r2SCAN meta-GGA run on LaV3O9 (lanthanum vanadium oxide) (C222_1, No. 20) finished: bulk modulus = 39 GPa
band alignment in G0W0 (on r2SCAN's bands) run on AlScCO(01-12) (R-3m, No. 166) (remark: about 1.2 eV less on a face of like energy) finished: ionisation energy by G0W0 = 4.03 eV, electron affinity by G0W0 at the most stable face = 2.49 eV